formula  space group  system  method  remark  result
SiH2Cl* dissociation to SiHCl* + H* on Si-terminated PtSi(011) (cell axes ordered b < a < c)  -  -  rev-vdW-DF2  not checked against measurements  energy of reaction with all species adsorbed separately -0.33 eV
single bismuth atom on the (111) face of nickel  -  -  transition-state theory on RPBE  the same calculation in r2SCAN+rVV10 missed its lab check on barriers; only a scale, as the barrier is under 3 kT  hopping rate per path in the easiest direction at 25 °C 9.9e+10 s⁻¹; hopping rate per path in the easiest direction at 100 °C 1.6e+11 s⁻¹; hopping rate per path in the easiest direction at 250 °C 2.7e+11 s⁻¹; hopping rate per path in the easiest direction at 400 °C 3.6e+11 s⁻¹
zinc-blende AlP  F-43m  H on P's site  DFT-r2SCAN  -  unpaired-spin count for q = +2 0.0; unpaired-spin count for q = 0 0.0; unpaired-spin count for q = -1 1; local magnetic moment on the H atom in charge state -1, within its PAW sphere -0.01 Bohr magnetons
the reaction CCHC(O)CHCC* → CCCHCO* + CHC* on Mo(110)  -  -  RPBE//rev-vdW-DF2  not checked against measurements  energy of reaction with all species adsorbed separately -0.52 eV
InN  P6_3mc, No. 186  I1 stacking fault on (0001), 10×10²⁰ h⁺/cm³ in the valence band  LDA on r²SCAN geometries  not checked against measurements  fault energy per unit area 33.5 mJ/m²
gaseous MnBr3  -  name: manganese tribromide  CCSD(T)//ωB97X-D3(BJ)  not checked against measurements; spin-contaminated  vertical detachment energy (VDE) of the anion 5.29 eV
osbornite (TiN)  -  Y_{Ti}  RPBE  not checked against measurements  relaxation volume ΔV_rel 9.8 Å³; formation energy sensitivity to equibiaxial tensile strain in the (001) plane, ∂E_form/∂ε -247 meV/%; strain derivative of the defect formation energy under uniaxial tension along [100] -101 meV/%
a-In–Ga–Zn–O with cation ratio In:Ga:Zn = 2:1:1  -  12 O atoms (those within 4 Å of the defect) at an O vacancy (charge 0; the missing O was bonded to 2 In, 1 Ga and 1 Zn; nearest metals Ga at 1.7 Å, In at 2.0 Å, In at 2.2 Å, Zn at 2.2 Å and Zn at 3.1 Å)  DFT-r2SCAN  not checked against measurements; a learned potential made the glass; it may ionize in a larger cell  average defect-induced change in the initial-state O 1s binding energy of the same atoms 0.11 eV